clean Cu(111), reaction Ru(EtCp)2 → C14H17Ru* + H* (by C-H scission; Ru(EtCp)2 = bis(ethylcyclopentadienyl)ruthenium) at a full inhibitor layer of butylamine (bound by BuNH2 → C4H10N* + ½ H2; 6.1 per nm²), less one molecule per cell,, surface cell area 1.48 nm² by optB88-vdW//r2SCAN+rVV10 (remark: not checked against measurements) → ΔEr for forming the adsorbed products from the non-interacting reactants 1.13 eV
bond-switching model of amorphous SiO2 at normal density, one H2O molecule, TS geometry at one supercell's bottleneck, ringed by 7 Si and 7 O atoms and centred 2.37 Å from the nearest atom of the empty host, with a closest H–O contact of 1.72 Å by r2SCAN+rVV10 (remark: the glass is a bond-switching model) → net charge of the molecule from Bader analysis -0.02 e, internuclear distance of the longest bond in the molecule 0.967 angstrom, largest shift in position of a host atom 0.30 angstrom, strain energy of the glass network 0.28 eV
gaseous tetramethoxozirconium (Zr(OMe)4), O atom (bonded to C and Zr; one of 4 alike), isolated molecule by r2SCAN on r2SCAN+rVV10 geometries → O Bader charge (ground state) -1.26 e, Bader charge on O in the core-hole state, including the charge of the hole -0.71 e
SiF2(CH3)2* → SiF2CH3* + CH3* on Mo(110) by r2SCAN+rVV10//rev-vdW-DF2 (remark: the same calculation in rev-vdW-DF2 missed its lab check; DFT didn't follow the whole path) → activation energy (Ea) relative to the adsorbed reactant state 0.51 eV, apparent activation energy relative to the gas-phase reactant -0.08 eV
N2O adsorbed on H-terminated Si(111), with one H on each top Si atom, coverage 0.87 per nm², reacted: split into N2 (unbound) and O (on Si), 1 N-O bond opened by r2SCAN+rVV10 (remark: not checked against measurements; other products may be lower) → adsorption energy with surface reaction, referenced to the gas-phase molecule (exothermic negative) -3.70 eV
H interstitial near the amorphous Al2O3/amorphous InGaZnO4 interface, site in a-InGaZnO4 at 4.5 Å from interface no. 1, bound to 1 O in the +1 state and to 1 Ga in the -1 state by hybrid DFT (HSE06) (remark: one site in one model; the H stays a proton, with its electrons on the stack's own atoms; this method missed its lab check) → isotropic 69Ga hyperfine parameter at the most spin-polarized atom in charge state 0 2808.0 MHz
wurtzite aluminium nitride (space group P63mc, No. 186), nitrogen on the aluminum site, total spin moment of 1 μB in the +1 charge state and 0 μB in the 0 charge state by HISS (remark: such values missed their lab check) → vertical emission energy for radiative electron capture at charge state +1 2.92 eV, optical ionization energy (vertical) for electron detrapping from charge 0 5.61 eV, photon energy of vertical emission on hole capture at charge 0, if radiative 1.00 eV, vertical optical ionization energy, hole to the valence band, initial charge state +1 3.70 eV
the bcc Mo(110) / Ti-terminated C49 TiSi2(010) junction, listed from the bottom up, matched at 9:5 surface cells, strained by up to 1.5%, close-packed rows parallel by DFT (r2SCAN) (remark: an idealized interface) → interfacial layer separation between the bottom Mo and the top TiSi2 2.30 angstrom, minimum Mo–Si distance across the lower Mo/upper TiSi2 interface 2.56 angstrom, minimum Mo–Ti distance across the lower Mo/upper TiSi2 interface 2.66 angstrom
interstitial F at the Σ3 (112)[1-10] symmetric tilt grain boundary in CsCl-type RuAl, boundary loaded with 4.59 solute atoms per nm² by r2SCAN + Landauer transport (remark: this method missed its lab check on pure metals' clean boundaries; may not be converged) → segregation-induced change in GB specific resistance 0.906 fΩ m², areal resistance 1.56 fΩ m², electron reflection coefficient R (mean) 68.1 %, conductance per area from the Landauer formula 0.4361 ×10¹⁵ S/m²
gas-phase atomization of ZnO to Zn + O by r2SCAN-D4//ωB97X-D3(BJ) (remark: not checked against measurements; the neutral has a lower form) → bond cleavage energy at 0 K 1.46 eV
the gas-phase dissociation RhCl2Br → RhClBr + Cl by CCSD(T)//ωB97X-D3(BJ) (remark: not checked against measurements; a ground state's spin is unsure) → bond cleavage energy at 0 K 2.19 eV
amorphous form of InGaZnO4, O atom (bonded to 2 In and 1 Ga; 3.11 Å from the defect) at an O vacancy (charge +2; the missing O was bonded to 1 In, 2 Ga and 1 Zn; nearest metals Ga at 2.2 Å, Ga at 2.2 Å, In at 2.3 Å, Zn at 2.7 Å and In at 3.3 Å) by DFT (r2SCAN) (remark: not checked against measurements; a learned potential made the glass; without the cell's charged background, about 0.2 eV higher per unit of positive charge; with the core hole its sign may differ) → O 1s XPS binding energy shift (initial-state approximation) referenced to the mean of all O sites in the defect-free film 0.20 eV, initial-state chemical shift of the O 1s XPS binding energy from the same atom's defect-free value 0.26 eV
La:HfO2 (polar Pca2_1, 12.5% cation substitution, dopants clustered on adjacent sites, compensating vacancies on 3.12% of O sites), cell and ions relaxed to zero stress, Hf28La4O62 cell, single-domain state, 1 along the long axis, 3 along P measured from the fluorite phase by DFT (r2SCAN) (remark: not checked against measurements; the polar phase is strongly distorted) → e31 -0.81 C m⁻², e32 -1.03 C m⁻², e15 0.29 C m⁻², e24 1.24 C m⁻²
Pt_2 adsorbed on F-for-N substituted TiN(111) (the next N layer fully replaced by F), energetically lowest form found, including reactive binding to the surface by r2SCAN+rVV10 (remark: this method missed its lab check; may include a change of the surface itself; it reacts with the surface, and a lower structure may well be missing; an idealized termination) → average adatom–adatom binding energy per atom of the cluster, isolated-adatom reference (positive = attractive) 0.77 eV, formation energy per atom relative to the bulk metal 1.61 eV, mean adsorption energy per atom relative to free atoms (positive = exothermic) 4.49 eV
amorphous Al2O3 on bixbyite In2O3(001), O atom (bonded to 3 Al at 1.79 to 1.87 Å; 4.4 Å into the amorphous Al2O3 from the interface) in a stack by r2SCAN ΔSCF on HSE06 geometries (remark: atoms' shifts narrowly missed their lab check; one small model of the interface; includes this model's interface dipole) → core-level O 1s binding-energy shift (relative to the mean line inside the bixbyite In2O3) 1.68 eV
OSG (SiCOH) with one methyl group per Si atom (modeled as Si22C22O33H66), one H2 molecule, bottleneck geometry for a single cell: centre to nearest atom of the empty glass 2.02 Å, shortest guest–glass separation H···H 2.34 Å by r2SCAN+rVV10 (remark: not checked against measurements; the glass is a bond-switching model) → permeation energy barrier ΔE_perm (top of the easiest pathway through the glass, with the free gas as zero) 0.06 eV, diffusion energy barrier ΔE_diff (top of the easiest pathway through the glass, with the lowest-energy site as zero) 0.18 eV, zero-point vibrational energy correction to the permeation barrier height 0.08 eV
bare TiSi2 (C54) (001), reaction [C6H6N]* + HfCl4 → Cl* + [C6H6N]HfCl3 at a full inhibitor layer of aniline (bound by aniline → C6H6N* + H*; 4.5 per nm²), less one molecule per cell,, surface cell area 1.57 nm², p = 10 Pa by transition-state theory on rev-vdW-DF2//r2SCAN+rVV10 (remark: not checked against measurements; from a constrained structure, not a true saddle; the products lie above the transition state; the slab has a lower form; with estimated vibrations) → log₁₀ of the net reaction rate per surface site (s⁻¹) at 150 °C, side reactions ignored -1.3, log₁₀ of the net reaction rate per surface site (s⁻¹) at 250 °C, side reactions ignored -1.2, log₁₀ of the net reaction rate per surface site (s⁻¹) at 350 °C, side reactions ignored -1.1
substitutional Pt on the Mo site in freestanding 2H-MoTe2 monolayer by hybrid DFT (HSE06) (remark: such sites, shapes and spins missed their lab check) → nearest-neighbour Pt–Te distance in charge state +2 2.66 angstrom, Bader charge of the Pt atom in charge state +2 -0.63 e, nearest-neighbour Pt–Te distance in charge state +1 2.64 angstrom, Bader charge of the Pt atom in charge state +1 -0.62 e, nearest-neighbour Pt–Te distance in charge state 0 2.64 angstrom, Bader charge of the Pt atom in charge state 0 -0.61 e
individual K atom on a free-standing 1H-MoS2 membrane with a defect cut from its upper face by removing one Mo and three S atoms bonded to it by rev-vdW-DF2 on r2SCAN+rVV10 geometries (remark: the same calculation in r2SCAN+rVV10 missed its lab check) → adsorption energy at the most stable site, relative to the isolated atom (positive = bound) 2.71 eV, energy of the transition state for crossing the sheet, with the free atom as zero 0.70 eV, most favourable site energy, adatom on the perfect sheet taken as zero -1.09 eV, relative energy of the pass-through transition state (zero: adatom on pristine sheet) 2.32 eV
H-terminated Ge(100)-(2×1) (one H per dimer atom), etch step (*Ge)GeF3 + HF(g) + H2O(g) → *GeH + GeF4(g) + H2O(g) (HF breaking the last Ge-Ge back bond, with H2O as the proton's relay; once the site has reacted with 2 HF), cell area 1.28 nm² by r2SCAN+rVV10 (remark: may include the relief of strain in an etched pit) → ΔZPE of reaction (isolated reactants to isolated products) 0.00 eV
the gas-phase ion-pair formation e⁻ + SbCl2 → SbCl⁺ + Cl⁻ + e⁻ by CCSD(T)//ωB97X-D3(BJ) (remark: not checked against measurements) → thermochemical threshold at 0 K 8.00 eV
the gas-phase dissociative electron attachment e⁻ + C6H5Br → C6H4Br (SMILES Brc1[c]cccc1) + H⁻, parent molecule: bromobenzene by B2GP-PLYP-D3(BJ)//ωB97X-D3(BJ) (remark: not checked against measurements) → thermochemical threshold at 0 K 4.33 eV
zinc blende gallium(III) arsenide, chlorine atom occupying an arsenic lattice site, charge +2, defect conc. 1E20 cm-3, w/o free-carrier scattering by r2SCAN + T-matrix and Boltzmann transport (remark: this method missed its lab check on dopants that give free carriers; the defect's scattering is probably a little low; rough, as a distortion around the defect is nearly unstable) → average inverse relaxation time for phonon-defect scattering at 0.5 THz 0.18 ns⁻¹, average inverse relaxation time for phonon-defect scattering at 1 THz 4.8 ns⁻¹, average inverse relaxation time for phonon-defect scattering at 1.5 THz 120 ns⁻¹, average inverse relaxation time for phonon-defect scattering at 2 THz 39 ns⁻¹, average inverse relaxation time for phonon-defect scattering at 3 THz 78 ns⁻¹, average inverse relaxation time for phonon-defect scattering at 4 THz 140 ns⁻¹
one Ga atom on free-standing monolayer 1T-HfSe2 with one Se vacancy in the upper face, at the transition state for passing through by r2SCAN+rVV10 (remark: the spin state depends on the k-mesh) → Hirshfeld moment on Ga 0.14 μ_B, net magnetic moment (spin) 1 μ_B